Computed values

Within PBEsol, LaRu2B2 [Fddd] is found to have a V/N of 14.8 Å³ per atom.
a (001)-oriented NaCl-type neptunium arsenide surface (11.4-Å-thick slab) was studied in LDA, where its total magnetic moment per atom equals 1.87 μ_B/atom.
InGa5Al2As8 [C2] was studied in PET-OMat-S (machine-learned potential), where its formation enthalpy equals -0.35 eV/atom.
Within r2SCAN, a neutral Si vacancy (V_{Si}) in Sn2GeSi3N8 [R3m] (28-atom supercell, elemental reference states) is found to have a ΔE_f of 9.24 eV.
Rh2O3(II)-type aluminium oxide was studied in HSE06, where its calculated bandgap equals 7.53 eV. As measured, Al2O3 (phase not stated) has a band gap of 8.8 eV.
A sheet of NiPSe3 [C2/m] (2 layers) was studied in HSE06 (remark: not the ground state), where its largest atomic spin magnetic moment equals 1.462 μB.
Within r2SCAN, a neutral Cd self-interstitial (Cd_{i}) in CdZn3S3Te [Cm] (32-site supercell) is found to have a maximum change in position of a host atom of 1.359 Å.
Within PBEsol, a neutral C vacancy (V_{C}) in Sc3CAs [Cmcm] (30-site supercell) is found to have a density of electronic states g(E) within roughly 0.4 eV on either side of the Fermi level of 0.804 states/eV per atom.